Computed values

- Ba3ZnON2 (No. 123), barium-site vacancy, Wyckoff position 1a at (0, 0, 0), chemical potentials most favourable to the defect: r2SCAN with HSE06 band edges formation energy (E_F = E_g/2) 2.71 eV
- CdIn4As4Se (No. 160), terbium-for-cadmium substitution, in the growth limit that most favours this defect: r2SCAN+rVV10 with HSE06 band edges formation energy (E_F = E_g/2) 0.97 eV
- MgHgCd2S4 (No. 121), mercury-site vacancy, in the growth limit that most favours this defect: r2SCAN+rVV10 with HSE06 band edges (remark: further charges may be stable) formation energy (E_F = E_g/2) 2.29 eV
- Hf2ON2 (No. 139), aluminum-for-hafnium substitution, in the growth limit that most favours this defect: r2SCAN with HSE06 band edges (remark: further charges may be stable) formation energy (E_F = E_g/2) 2.59 eV